compound; symmetry; case; functional; remark; result
monoclinic TiZnN₂; Cm; (111̄) surface; r²SCAN+rVV10; may be polar; surface energy σ 2.00 J/m²
triclinic PtCd₂₃Se₂₄; P1̄; -; HSE06; -; volume 24.7 Å^3/atom
monoclinic Bi₃CrGeVO₁₂; P2₁/m; -; r²SCAN; -; "Wulff-averaged surface energy 0.40 J/m²; surface area fraction of the dominant form on the equilibrium crystal shape 36 %; flatness of the equilibrium crystal shape 1.18; elongation of the Wulff polyhedron 1.82; Wulff shape sphericity Ψ 0.81; 5 nm particle formation energy -1.729 eV atom⁻¹"
tetragonal ThSi; I4₁/amd; -; r²SCAN+rVV10; -; net spin moment 0.00 μB per atom
orthorhombic Ni₄ScSi; Cmmm; (010) surface, spin-restricted; PBEsol; -; surface energy σ 2.23 J/m²
tetragonal Zr₅U₄C₉; I4/mmm; -; PBEsol; -; net spin moment 0.00 μB per atom
K3BiTe3; P213; -; r²SCAN+rVV10; -; net spin moment 0.00 μB per atom
Fe2Pd5; C2/c; -; r²SCAN; -; theoretical VBM–CBM gap 0.00 eV